First-principles data

Ag2CaF8In in P2/m, monoclinic
functional: r²SCAN
Ag 4d orbital occupancy per atom: 9.6
E_F-referenced center of mass of the occupied Ag 4d partial DOS: -1.66 eV
In 5s orbital occupancy per atom: 0.5
E_F-referenced center of mass of the occupied In 5s partial DOS: -6.43 eV
In 5p orbital occupancy per atom: 0.5
E_F-referenced center of mass of the occupied In 5p partial DOS: -4.91 eV

La2NiSn3 in Cm, monoclinic
functional: r²SCAN
La 5d orbital occupancy per atom: 2.3
E_F-referenced center of mass of the occupied La 5d partial DOS: -2.10 eV
La 4f orbital occupancy per atom: 0.2
E_F-referenced center of mass of the occupied La 4f partial DOS: -1.46 eV
Ni 3d orbital occupancy per atom: 8.9
E_F-referenced center of mass of the occupied Ni 3d partial DOS: -1.76 eV

Ru4ZnZr3 in R-3m, rhombohedral
functional: r²SCAN
Zr 4d orbital occupancy per atom: 3.0
E_F-referenced center of mass of the occupied Zr 4d partial DOS: -2.57 eV
Ru 4d orbital occupancy per atom: 7.5
E_F-referenced center of mass of the occupied Ru 4d partial DOS: -2.16 eV
Zn 3d orbital occupancy per atom: 9.9
E_F-referenced center of mass of the occupied Zn 3d partial DOS: -6.78 eV

Si4W3 in I4/mmm, tetragonal
functional: r²SCAN
W 5d orbital occupancy per atom: 5.3
E_F-referenced center of mass of the occupied W 5d partial DOS: -3.12 eV
Si 3p orbital occupancy per atom: 2.7
E_F-referenced center of mass of the occupied Si 3p partial DOS: -4.84 eV

B4BaF2O6 in Cc, monoclinic
functional: r²SCAN
Ba 5p orbital occupancy per atom: 6.0
DOS-weighted average of E − E_VBM over occupied Ba 5p states: -9.88 eV
B 2p orbital occupancy per atom: 1.0
DOS-weighted average of E − E_VBM over occupied B 2p states: -5.01 eV
O 2p orbital occupancy per atom: 5.0
DOS-weighted average of E − E_VBM over occupied O 2p states: -2.89 eV

V(C4O4)F·2H2O in P2_1/c, monoclinic
functional: r2SCAN+U+rVV10
O 2p orbital occupancy per atom: 4.8
DOS-weighted average of E − E_VBM over occupied O 2p states: -5.04 eV
F 2p orbital occupancy per atom: 5.6
DOS-weighted average of E − E_VBM over occupied F 2p states: -5.45 eV

Ni6RhV in Amm2, orthorhombic
functional: r²SCAN
V 3d orbital occupancy per atom: 3.9
E_F-referenced center of mass of the occupied V 3d partial DOS: -2.76 eV
Ni 3d orbital occupancy per atom: 8.8
E_F-referenced center of mass of the occupied Ni 3d partial DOS: -2.21 eV
Rh 4d orbital occupancy per atom: 8.3
E_F-referenced center of mass of the occupied Rh 4d partial DOS: -3.58 eV

As2Pd2Sr in I4/mmm, tetragonal
functional: r²SCAN
Pd 4d orbital occupancy per atom: 9.3
E_F-referenced center of mass of the occupied Pd 4d partial DOS: -3.40 eV
As 4s orbital occupancy per atom: 1.8
E_F-referenced center of mass of the occupied As 4s partial DOS: -11.19 eV
As 4p orbital occupancy per atom: 3.8
E_F-referenced center of mass of the occupied As 4p partial DOS: -3.49 eV